[PBE] MgPt in P213: density of states within about 0.2 eV of the Fermi energy = 0.412 states/eV per atom
[SCAN] bct Sn in I4/mmm: density of states within about 0.2 eV of the Fermi energy = 0.513 states/eV per atom, Fermi-surface average of v_F = 15.74 10⁵ m/s
[r2SCAN] Ru2CrAg2 in I4/mmm, under an applied pressure of 7.5 GPa: density of states within about 0.2 eV of the Fermi energy = 0.935 states/eV per atom
[optB86b-vdW] Pb3SnO in Pm-3m (remark: doubtful): density of states within about 0.2 eV of the Fermi energy = 0.212 states/eV per atom
[PBEsol] ScBP2 in C2/m: density of states within about 0.2 eV of the Fermi energy = 0.280 states/eV per atom
[PBE] NiHgAsBr in P3m1: density of states within about 0.2 eV of the Fermi energy = 0.321 states/eV per atom, Fermi-surface average of v_F = 5.560 10⁵ m/s
[PBEsol] WCrN2 in P-3m1, at the lattice parameters of WMoN2: density of states within about 0.2 eV of the Fermi energy = 0.784 states/eV per atom, Fermi-surface average of v_F = 3.277 10⁵ m/s, spin polarisation near the Fermi level = 39.01 %, largest atomic spin magnetic moment = 1.314 Bohr magnetons
[PBEsol] Nb2RuFe in P4/mmm: density of states within about 0.2 eV of the Fermi energy = 0.842 states/eV per atom, Fermi-surface average of v_F = 3.285 10⁵ m/s, spin polarisation near the Fermi level = 34.29 %, largest atomic spin magnetic moment = 1.526 Bohr magnetons
[r2SCAN] WS3 in Pm-3m: density of states within about 0.2 eV of the Fermi energy = 0.623 states/eV per atom, Fermi-surface average of v_F = 5.270 10⁵ m/s
[r2SCAN] Au3In2Sn in C2/m: density of states within about 0.2 eV of the Fermi energy = 0.270 states/eV per atom
[r2SCAN] Hf2TiCN2 in Imm2, +1.5% biaxial strain in the (001) plane: density of states within about 0.2 eV of the Fermi energy = 0.314 states/eV per atom, energy difference ΔE with respect to the unstrained lattice = 8.799 meV atom⁻¹, mean in-plane stress σ_∥ (positive = tensile) = 8.485 GPa
[PBEsol] TaRuCo2 in P4/mmm, +5.4% shear, axes [110] and [001]: density of states within about 0.2 eV of the Fermi energy = 1.085 states/eV per atom, Fermi-surface average of v_F = 3.092 10⁵ m/s